Computed values

[ωB97M-V without VV10//ωB97X-D3(BJ)] gaseous RuBr2(CO)4, name: dibromotetracarbonylruthenium (remark: not checked against measurements): static isotropic electronic polarizability α_iso = 20.4 Å^3
[ωB97M-V without VV10//ωB97X-D3(BJ)] gaseous AuS, name: gold monosulfide (remark: not checked against measurements): static isotropic electronic polarizability α_iso = 8.18 Å^3
[ωB97M-V without VV10//ωB97X-D3(BJ)] gaseous MoMe3, name: trimethylmolybdenum (remark: not checked against measurements): static isotropic electronic polarizability α_iso = 13.6 Å^3
[ωB97M-V without VV10//ωB97X-D3(BJ)] gaseous MoBr(CO)4, name: bromotetracarbonylmolybdenum (remark: not checked against measurements): static isotropic electronic polarizability α_iso = 19.9 Å^3
[ωB97M-V without VV10//ωB97X-D3(BJ)] gaseous Sc(OMe)3, name: trimethoxoscandium (remark: not checked against measurements): static isotropic electronic polarizability α_iso = 13.2 Å^3
[ωB97M-V without VV10//ωB97X-D3(BJ)] gaseous SiH2(OH)2, name: dihydroxysilane (remark: not checked against measurements): static isotropic electronic polarizability α_iso = 5.22 Å^3
[ωB97M-V without VV10//ωB97X-D3(BJ)] gaseous TiF(OH)2, name: fluorodihydroxotitanium (remark: not checked against measurements): static isotropic electronic polarizability α_iso = 6.35 Å^3
[ωB97M-V without VV10//ωB97X-D3(BJ)] gaseous TeO2F, name: fluorodioxotellurium (remark: not checked against measurements): static isotropic electronic polarizability α_iso = 6.42 Å^3
[ωB97M-V without VV10//ωB97X-D3(BJ)] gaseous Si(O)Me2, name: dimethyloxosilicon (remark: not checked against measurements): static isotropic electronic polarizability α_iso = 7.95 Å^3
[ωB97M-V without VV10//ωB97X-D3(BJ)] gaseous Ni(PH3), name: (phosphine)nickel (remark: not checked against measurements): static isotropic electronic polarizability α_iso = 9.97 Å^3
[ωB97M-V without VV10//ωB97X-D3(BJ)] gaseous Se(SiH3), name: (silyl)selenium (remark: not checked against measurements): static isotropic electronic polarizability α_iso = 8.43 Å^3
[ωB97M-V without VV10//ωB97X-D3(BJ)] gaseous AlF3(PMe3), name: trifluoro(trimethylphosphine)aluminium (remark: not checked against measurements): static isotropic electronic polarizability α_iso = 12.5 Å^3